According to rev-vdW-DF2, the (100) surface of Sr2ZrSnO6 (space group P4/mbm) (5.8 Å film) has a calculated band gap Eg of 2.60 eV.
According to PBE, the (010) surface of CoNiSi2 (cobalt nickel silicide) (space group Pmc21) (11.5 Å film) has a work function of 3.97 eV.
According to PBE+D3(BJ), a Li2HCl(10-10) slab (space group R-3m) (6.7 Å film) has a valence band maximum below the vacuum level of 4.48 eV.
At the PBE+D3(BJ) level, a neutral S interstitial (S_i) in NbSnS4 (niobium tin sulfide) (space group P2/m) (24-atom cell, from the pure elements) shows a formation enthalpy of 0.96 eV.
At the PBEsol level, a tetragonal LaC2(001) slab (6.5 Å film) shows a work function of 4.13 eV.
According to PET-OMat-S (machine-learned potential), Si substituting for P (SiP) in Ta2AsP (space group Imm2) (1 in 9) has an energy of substitution of 1.42 eV.
According to WC, the (0001) surface of Zr3Al intermetallic (space group P63/mmc) (5.0 Å film) has a calculated band gap Eg of 0.00 eV. Experimentally, bulk Zr3Al (Pm-3m) has a band gap of 0 eV (a metal, no gap).
According to PBE, an AlAgSSe(010) slab (space group Cc) (12.2 Å film) has a valence band maximum below the vacuum level of 5.82 eV.
According to PBEsol, the (001) surface of beta-FeB (space group Pnma) (7.9 Å film) has an average DOS within approximately ±0.2 eV of the Fermi level of 0.666 states/eV per atom, an electron spin polarization in an energy window around EF of -43.13 % and a maximum local spin moment of 1.852 μB.
At the PBE+D3(BJ) level, a sheet of 4Hc-TaSe2 (space group P63mc) (3 layers) shows a cleavage energy of 0.59 J m⁻².
At the PBE+D4 level, the (0001) surface of α-quartz SiO2 (space group P3221) (10.9 Å film) (remark: doubtful: it includes the strain energy of another functional's geometry) shows a surface energy σ of 2.41 J m⁻². Experimentally, SiO2 (quartz, P3121) has a mean surface energy of 0.78 J/m² (powder).
According to PBE, an alpha-AlLiO2(11-20) slab (space group R-3m) (8.4 Å film) has an electron affinity χ of 2.34 eV.